First-principles data

monoclinic AlNbO4 (space group C2/m), (110) surface, 7.2 Å film
functional: LDA
VBM depth below vacuum: 7.45 eV

ordered Sn0.5Ge0.5Se, atomically thin sheet
functional: LDA
VBM depth below vacuum: 4.52 eV